InGaZnO4 with an amorphous structure, H atom (of a hydroxyl; nearest O at 0.973 and 2.18 Å; its O has Ga at 2.15 Å (which has 3 O), In at 2.30 Å (5 O), In at 2.40 Å (6 O)) at interstitial H (charge -1; as a hydroxyl; nearest metals In at 2.5 Å, Ga at 2.6 Å, Ga at 2.7 Å, In at 2.8 Å and Ga at 2.9 Å) by HSE06 on r2SCAN geometries (remark: such values missed their lab check, which had only other elements; a learned potential made the glass; metals trap two of the electrons, and in HSE06 such forms are almost never as stable as charge +1) => C_Q(²H) 0.280 MHz, EFG asymmetry parameter η 0.03